Computed values

amorphous SiO2 between W(110) electrodes with 1.8 more O per nm², O atom (bonded to 2 Si at 1.63 Å and 1 La at 2.71 Å; bonded to the added La; 4.5 Å into the amorphous SiO2 from the electrode's outer plane) at La on Si's site (3.0 Å into the amorphous SiO2 from the electrode's outer plane) in a stack
functional: r²SCAN ΔSCF
remark: atoms' shifts narrowly missed their lab check; one small model of the interface; the stack has a lower, rebuilt form; includes a wider rearrangement of the stack; atoms move off their sites
core-level O 1s binding-energy shift (relative to the same atom without the defect): 0.77 eV